r2SCAN+rVV10 gives C12H8MoN2O4Zn [P2_1/m] (remark: elastically unstable) a density of 2.36 g/cc. r2SCAN+rVV10 gives SnBiAs2 [R-3m] a density of states at the Fermi level with spin-orbit coupling of 0.53 per eV per atom.